{"compound": "bare (0001) face of low quartz (SiO2) terminated by siloxane groups", "system": "reaction ZrCl4 → ZrCl3* + Cl* (dissociative adsorption), 1.44 nm² cell", "method": "HSE06-D3(BJ)//r2SCAN+rVV10", "remark": "r2SCAN+rVV10 missed its lab check on barriers; another bond may react more easily; may be largely strain", "reverse barrier [eV]": 0.02}